First-principles data

According to r2SCAN+rVV10, Ba6Mg23 [Fm-3m] has an elongation of the equilibrium shape of 1, a flatness of the equilibrium shape of 1, a share of the equilibrium shape on its main form of face of 36 %, a mean surface energy of the equilibrium shape of 0.688 J/m², a formation energy of a 5 nm particle of 0.074 eV per atom and a sphericity of the equilibrium shape of 0.96.
According to r2SCAN, Ta4GaC3(10-10) surface [P63/mmc, hexagonal] has a surface energy of 2.31 J/m².
At the HSE06 level, ZnAu2SnTeS3 [Cm, monoclinic] shows a theoretical least direct gap of 0.28 eV.
According to RPBE, UIrSn(11-21) surface [P-62m, hexagonal] has an adsorption energy of H by RPBE of -0.58 eV, an adsorption energy of CO by RPBE of -1.68 eV and an adsorption energy of H less that of CO by RPBE of 1.10 eV.
At the r2SCAN+rVV10 level, Y6SbSe4 [Cmcm, orthorhombic] shows a bulk modulus of 79 GPa.
According to r2SCAN, CrFeAs4 [P2/m, monoclinic] has a volume of 16.4 Å³ per atom.
At the r2SCAN level, Li in dilute solid solution in Hf4C3N [R-3m, rhombohedral] shows a heat of solution of Li of 0.82 eV, a heat of solution of Li at saturation of 1.38 eV and a change of volume by one atom of Li of -1.4 Å³.
According to r2SCAN+rVV10, Nb2Te3 [P21/m, monoclinic] has a density of 7.68 g/cm³, an energy above competing phases of 17 meV/atom, a cohesive energy of 4.75 eV/atom and a states at Fermi level of 0.43 per eV per atom.